DFT results

an O vacancy with added S near the interface of amorphous Al₂O₃ on β-Ga₂O₃(2̄01) (d_int = 1.1 Å (in a-Al₂O₃, from interface #1)) was studied in HISS (remark: one site in one model; a lower structure may be missing; includes a wider rearrangement of the stack; not checked against measurements), where its binding energy (positive if bound) relative to a free S atom (charge +2 before and after) equals 2.23 eV.
an O vacancy with added S near the interface of amorphous SiO2 on amorphous InGaZnO4 (6.4 Å into the amorphous InGaZnO4 from interface 1) was studied in r²SCAN (remark: one site in one model; not checked against measurements), where its binding energy (positive if bound) relative to a free S atom (charge +1 before and after) equals 3.34 eV and its binding energy (positive if bound) relative to a free S atom (charge 0 before and after) equals 4.53 eV.
(Si2O)≡Si• + S near the interface of HfO₂/SiO₂ on Si(001) (0.5 Å from the bottom SiO₂/Si(001) interface (interface 4), on the Si side) was studied in HSE (remark: one site in one model; the site was built around H, so may be tight; a lower structure may be missing; the passivant also bonds to other atoms; its rebonding leaves an atom further out short of a bond; not checked against measurements), where its binding energy (positive if bound) relative to a free S atom (charge +1 before and after) equals 3.87 eV, its binding energy (positive if bound) relative to a free S atom (charge 0 before and after) equals 3.84 eV and its binding energy (positive if bound) relative to a free S atom (Fermi level at the VBM of Si) equals 3.87 eV.
S-decorated O vacancy near the interface of amorphous HfO₂ on amorphous SiO₂ (d_int = 0.3 Å (in a-HfO₂, from interface #1)) was studied in HSE (remark: one site in one model; a lower structure may be missing; not checked against measurements), where its binding energy (positive if bound) relative to a free S atom (Fermi level at mid-gap of amorphous HfO2) equals 3.95 eV.